{"formula": "decomposition of surface-bound CH₂CH to surface-bound CH₂ and CH on silicon-terminated NbSi₂(101̄2)", "xc": "optB88-vdW//rev-vdW-DF2", "remark": "not checked against measurements", "ΔrE for separately adsorbed species [eV]": -0.35}
{"formula": "bare TiN(100)", "case": "full inhibitor layer of methanethiol (bound by MeSH → CH3S* + ½ H2), 1.78 nm² cell, 6.2 molecules per nm²", "xc": "r2SCAN+rVV10", "remark": "its electronic state is in doubt", "largest opening diameter after removal of the most weakly bound molecule [angstrom]": 1.4, "van der Waals surface coverage": 0.94, "maximum pinhole diameter [angstrom]": 0.9, "mean height of the topmost atoms of the molecules above the surface [angstrom]": 4.0}
{"formula": "α-cristobalite SiO2(101) with 4.9 single silanols per nm²", "case": "etch step (*CH2)2(*O)SiF + H(g) → (*CH2)(*O)SiHF + *CH2• (H• breaking the Si-C back bond, from the Si side; CH2 in place of two of the site's O neighbours), 1.63 nm² cell", "xc": "transition-state theory on HSE06-D3(BJ)//r2SCAN+rVV10", "remark": "this method missed its lab check on barriers; semilocal DFT tends to lower or remove radicals' barriers", "base-10 logarithm of the forward rate per unoccupied site in s⁻¹, from the gas at 1 Torr, 25 °C": -9.7, "base-10 logarithm of the forward rate per unoccupied site in s⁻¹, from the gas at 1 Torr, 250 °C": -3.6, "base-10 logarithm of the forward rate per unoccupied site in s⁻¹, from the gas at 1 Torr, 600 °C": -0.4}
{"formula": "model native oxide of Cu: Cu₂O(100), bridging OH coverage 5.6 per nm²", "case": "reaction Hf(NMe2)4 → Hf(NMe2)3* + NMe2* (Hf(NMe2)4 = tetrakis(dimethylamido)hafnium) at a full inhibitor layer of bis(dimethylamino)dimethylsilane (bound by SiMe2(NMe2)2 + H* → SiC4H12N* + C2H7N; 1.4 per nm²), 1.43 nm² cell, gas at 10 Pa", "xc": "transition-state theory on HSE06-D3(BJ)//r2SCAN+rVV10", "remark": "not checked against measurements; from a constrained structure, not a true saddle; with estimated vibrations", "log10 of the surface reaction rate constant relative to the adsorbed state, k in s⁻¹, T = 250 °C": -20.8}
{"formula": "solid Ti(C15H27NSi)(C4H6) (C15H27NSi has SMILES Cc1c(C)c(C)[c-]([Si](C)(C)[N-]C(C)(C)C)c1C, C4H6 has SMILES C=CC=C)", "case": "molecular crystal, space group P212121, 4 formula units per primitive cell, an ordered model of a disordered crystal", "xc": "rev-vdW-DF2", "dens. [g/cm^3]": 1.210, "smallest of the lattice parameters a, b and c [angstrom]": 10.317, "middle lattice constant [angstrom]": 12.314, "length of the longest crystallographic axis [angstrom]": 15.189}
{"formula": "freestanding (112̄0)-oriented film of wurtzite ZnO (P63mc, 6 cation layers thick)", "case": "bare", "xc": "r2SCAN+rVV10", "remark": "not checked against measurements; the k-mesh can miss a band edge", "ionisation energy (mean of both faces) [eV]": 6.28, "average electron affinity (EA) of the top and bottom surfaces [eV]": 4.63, "calculated band-gap energy (counting any surface states) [eV]": 1.65}
{"formula": "amorphous InGaZnO4", "case": "O atom (bonded to 2 In, 1 Ga and 1 Zn; 2.75 Å from the defect) at an O vacancy holding one H (charge +1; as H on metal; the missing O was bonded to 2 In and 1 Ga; nearest metals Ga at 1.9 Å, In at 2.1 Å, In at 2.7 Å, In at 3.5 Å and In at 3.6 Å)", "xc": "LAK on r2SCAN geometries", "remark": "such values missed their lab check; a learned potential made the glass", "¹⁷O quadrupole coupling constant (C_Q) [MHz]": 2.29}
{"formula": "α-Si₃N₄", "case": "H_{N} defect, on the 2a site with 3 Si neighbours at a mean 1.73 Å", "xc": "r2SCAN", "H–Si nearest-neighbour bond length for charge +2 [angstrom]": 1.92, "displacement of H from the lattice site in charge state +2 [angstrom]": 0.03, "H–Si nearest-neighbour bond length for charge 0 [angstrom]": 1.41, "displacement of H from the lattice site in charge state 0 [angstrom]": 0.67, "H–Si nearest-neighbour bond length for charge -1 [angstrom]": 1.45, "displacement of H from the lattice site in charge state -1 [angstrom]": 0.85}
{"formula": "polar orthorhombic (Pca21) Hf0.5Zr0.5O2 with Gd on 6.25% of the cation sites and compensating vacancies on 1.56% of the O sites", "case": "(111) film at -3% biaxial strain, one quasi-random Hf15Zr15Gd2O63 cell, uniform polarization reversal through the tetragonal structure", "xc": "LDA", "remark": "the same calculation in r2SCAN+rVV10 missed its lab check; real films switch at far lower fields", "theoretical intrinsic coercivity from the steepest slope of the polarization-reversal path, forward [MV/cm]": 12.0, "homogeneous-switching coercive field from the path's steepest slope, backward [MV/cm]": 6.2}
{"formula": "clean (0001) surface of ruthenium", "case": "chlorotrimethylsilane adsorbed, 1.01 nm² cell", "xc": "optB88-vdW//r2SCAN+rVV10", "remark": "not checked against measurements", "non-dissociative adsorption energy (negative if bound) [eV]": -0.76}
{"formula": "O vacancy in Pt(111)/m-HfO₂(010)/Pt(111)", "case": "2.1 Å from the electrode's outer plane at interface 2, at a site bonded to 3 Hf + 1 Pt, 9.4×10¹³ per cm²", "xc": "LAK", "remark": "one site in one model; run without spin", "Bader electrons gained by the electrode from the defect": 0.90}
{"formula": "CH₃NC(CH₃)NC/Ir(111)", "xc": "rev-vdW-DF2", "remark": "this method missed its lab check", "reaction energy to form it from the gases CH₄, NH₃ and H₂ [eV]": 3.84}
{"formula": "RuAl", "sg": "Pm3̄m, no. 221", "case": "Ag_{Ru} defect", "xc": "PBEsol", "remark": "not checked against measurements", "ΔEf relative to the most stable Ag site (Ru-rich limit set by E_f = 0 for a native defect) [eV]": 0.00, "ΔEf relative to the most stable Ag site (Al-rich limit set by E_f = 0 for a native defect) [eV]": 0.00, "defect formation energy relative to the lowest-energy Ag site, with chemical potentials halfway between their extremes [eV]": 0.00}
{"formula": "amorphous oxide with a metal composition of In:Ga:Zn = 2:1:2", "case": "Zn atom (bonded to 4 O; 1.78 Å from the defect) at an O vacancy (charge +2; the missing O was bonded to 2 In and 2 Zn; nearest metals Zn at 1.8 Å, In at 2.3 Å, Zn at 2.9 Å, In at 2.9 Å and Zn at 3.2 Å)", "xc": "HSE06 on r2SCAN geometries", "remark": "such values missed their lab check; a learned potential made the glass", "zinc-67 quadrupolar coupling C_Q [MHz]": 30.2}
{"formula": "free-standing (110) slab of monoclinic (P21/c) ZrO₂ with 8 cation layers", "case": "with 1 × (O replaced by 2 Cl) on each face per 39 Å² cell", "xc": "r2SCAN+rVV10", "remark": "not checked against measurements; the k-mesh can miss a band edge", "bulk-referenced electron affinity (average of the two surfaces) [eV]": 4.65}
{"formula": "monoclinic HfO₂", "sg": "P2₁/c, no. 14", "case": "N_{O}–N_{O} pair, charge -1, spin 1/2, on the O site with 4 Hf at a mean 2.20 Å and the O site with 4 Hf at a mean 2.20 Å, about Ci symmetry, nucleus: Hf with 6 O at 2.06 to 2.27 Å and 1 N at 2.23 Å, 2.23 Å from the atom with the most spin, mean of 2 alike", "xc": "r2SCAN on HSE06 geometries", "remark": "this charge is never the stable one; the isotropic part lacks core polarization", "¹⁷⁷Hf isotropic hyperfine parameter a_iso [MHz]": 17.5, "¹⁷⁷Hf dipolar HFC A_dip (A∥ = A_iso + 2A_dip) [MHz]": 3.26}
{"formula": "amorphous oxide with a metal composition of In:Ga:Zn = 2:1:3", "case": "O atom (bonded to 1 In and 3 Zn; 2.96 Å from the defect) at interstitial H (charge +1; as a hydroxyl; nearest metals Zn at 2.3 Å, Zn at 2.3 Å, Zn at 2.7 Å, Zn at 2.7 Å and Ga at 2.8 Å)", "xc": "r2SCAN", "remark": "such values missed their lab check; a learned potential made the glass", "¹⁷O quadrupole coupling constant (C_Q) [MHz]": 2.58, "quadrupolar asymmetry": 0.83}
{"formula": "As in place of one Si atom 5.4 Å below the Si-terminated C49-TiSi2(021) surface", "case": "axes a < c < b", "xc": "rev-vdW-DF2", "remark": "the real surface would probably be partly covered by its own adatoms", "h_As above the clean-surface top atomic plane [angstrom]": -5.39, "off-site displacement of As [angstrom]": 0.06, "minimum As–Si interatomic distance [angstrom]": 2.47, "minimum As–Ti interatomic distance [angstrom]": 2.58, "QTAIM charge of As [e]": -1.02, "largest host-lattice atomic displacement u_max [angstrom]": 0.26}
{"formula": "amorphous In-Ga oxide (In:Ga = 1:1)", "case": "O atom (bonded to 2 In and 1 Ga at 1.86 to 2.22 Å), defect-free, quenched sample 4", "xc": "LAK on r2SCAN geometries", "remark": "such values missed their lab check; a learned potential made the glass", "¹⁷O quadrupole coupling constant (C_Q) [MHz]": 2.72}
{"formula": "LaNiP", "sg": "P63/mmc", "case": "r2SCAN structure", "xc": "r2SCAN + spin-orbit coupling", "G/A (ballistic) across (0001) [×10¹⁵ S/m²]": 0.127, "G/A (ballistic) across (101̄0) [×10¹⁵ S/m²]": 0.331, "G/A (ballistic) across (112̄0) [×10¹⁵ S/m²]": 0.330, "G/A (ballistic) across (101̄1) [×10¹⁵ S/m²]": 0.325}
{"formula": "NiCl₂(101̄4) surface", "case": "reaction Ni(py)* + 2 Cl* → Ni vacancy + NiCl2(py)(g) (py = pyridine) at a top Ni atom (originally bonded to 5 Cl), 1.44 nm² cell", "xc": "r2SCAN+rVV10", "remark": "not checked against measurements", "E_des of the etch product [eV]": 3.38}
{"formula": "aqueous conversion of [WO(O2)3]²⁻ (roughly pentagonal bipyramidal, singlet, ligand bound by 6 O) to [WO(HO2)(O2)2(OH)]²⁻ (pentagonal bipyramidal, singlet, ligand bound by 5 O, protonated at O)", "case": "balanced by liquid water; ligand, in any protonation state: peroxide", "xc": "PBE0-D3(BJ)/SMD//B3LYP-D4 with no outer waters", "remark": "not checked against measurements", "Gibbs energy change under standard-state conditions at 25 °C [kJ/mol]": 17.8}
{"formula": "asymmetric 26.5° grain boundary (7 -12 4)/(-13 -6 2) (Σ19) in fcc Cu", "xc": "LAK + Landauer transport", "remark": "the same calculation in r2SCAN missed its lab check; may depend on the cell's size", "ASR (area-specific resistance) [fΩ m²]": 0.190, "average electron reflection coefficient, incident from the (7 1̄2 4) grain [%]": 17.5, "average electron reflection coefficient, incident from the (1̄3 6̄ 2) grain [%]": 18.1, "area-normalised Landauer conductance, G/A [×10¹⁵ S/m²]": 0.9403}
{"formula": "dissociative electron capture by Pt(OAc)₂ in the gas phase giving Pt(OAc) + OAc⁻", "xc": "ωB97M-V//ωB97X-D3(BJ)", "remark": "not checked against measurements", "thermodynamic threshold energy at 0 K [eV]": 1.53}
{"formula": "a-TiO₂ with a surface OH coverage of 4.1 per nm²", "case": "reaction O-H* + MoO2Cl2 → O-MoO2Cl* + HCl at a full inhibitor layer of butylphosphonic acid (bound by BuPO3H2 + OH* → PC4H10O3* + H2O; 3.4 per nm²), less one molecule per cell,, 1.46 nm² cell", "xc": "rev-vdW-DF2//r2SCAN+rVV10", "remark": "not checked against measurements; a lower path may exist; an unconfirmed saddle; one patch of a glass that a learned potential made; the reference layer relaxed to a lower form", "ΔETS (vs. separated reactants) [eV]": 0.49, "surface reaction barrier starting from the adsorbed state [eV]": 1.26, "increase in TS energy caused by the inhibitor, relative to the uninhibited surface, each at its best site [eV]": 1.11}
{"formula": "gaseous Ir(O)H⁻", "case": "doublet, anion of: hydridooxoiridium", "xc": "r2SCAN-D4//ωB97X-D3(BJ)", "ΔE_elec (quartet − doublet) [eV]": 0.53}
{"formula": "amorphous In-Ga-Zn oxide (In:Ga:Zn = 2:1:1)", "case": "O atom (bonded to 3 In and 1 Zn; 2.98 Å from the defect) at interstitial H (charge -1; as H on metal; nearest metals In at 1.8 Å, Zn at 2.0 Å, In at 2.8 Å, In at 2.9 Å and Ga at 2.9 Å)", "xc": "LAK on r2SCAN geometries", "remark": "such values missed their lab check; a learned potential made the glass; usually not the lowest form at this charge", "¹⁷O quadrupole coupling constant (C_Q) [MHz]": 2.56}
{"formula": "outward diffusion of N at the Ta(110) surface", "case": "1.6 N atoms/nm², from its most stable site up to 2.15 Å deep to that on the surface", "xc": "RPBE on rescaled rev-vdW-DF2 geometries", "overall classical barrier height (ZPE excluded) [eV]": 0.70}
{"formula": "clean NiAl(110)", "case": "adsorbed atomic O, coverage 1.08 per nm²", "xc": "r2SCAN on r2SCAN+rVV10 geometries", "work function with the adsorbate present [eV]": 4.89}
{"formula": "bare Mo(110)", "case": "reaction [O]* + MoO2(acac)2 → acac* + [O]MoO2(acac) (MoO2(acac)2 = bis(acetylacetonato)dioxomolybdenum) at a full inhibitor layer of acetic acid (bound by AcOH → C2H3O* + O* + ½ H2; 3.9 per nm²), 1.54 nm² cell", "xc": "optB88-vdW//r2SCAN+rVV10", "remark": "not checked against measurements", "ΔE, separated reactants → separated products [eV]": 2.64}
{"formula": "the aqueous cleavage of the Ge-H bond of Ge(SiH3)(OH)2-H (a cluster model of SiGe) by water", "case": "3 further explicit waters, in pure water, associative path", "xc": "ωB97M-V/SMD//B3LYP-D4", "remark": "this method missed its lab check", "Gibbs free energy of association of the separated reactants into the reactant complex at 25 °C [kJ/mol]": 12.4, "ΔG of the adduct intermediate with respect to the separate reactants at 25 °C [kJ/mol]": 98.8, "ΔG(separated reactants → TS2) for Ge–H bond cleavage with transfer of H at 25 °C [kJ/mol]": 141.9, "Gibbs free energy of the product complex relative to the separated reactants at 25 °C [kJ/mol]": -8.3}
{"formula": "pseudomorphic Mo on Ru(0001)", "xc": "PBEsol", "remark": "the same calculation in r2SCAN+rVV10 missed its lab check on wetting", "film growth energy per atom for ML 1 with unstrained bulk metal as the reference (negative sign = wetting) [eV]": 0.17, "ΔEf (ML 2) per atom vs. unstrained bulk metal [eV]": 0.34, "ΔEf (ML 3) per atom vs. unstrained bulk metal [eV]": 0.42, "first-monolayer wetting energy per unit area relative to the bulk metal (negative = wetting) [J m-2]": 0.43, "binding energy per atom of the first monolayer relative to free atoms (positive = bound) [eV]": 6.95, "subsurface burial energy of the first monolayer, per atom (negative if burial is favored) [eV]": -0.26}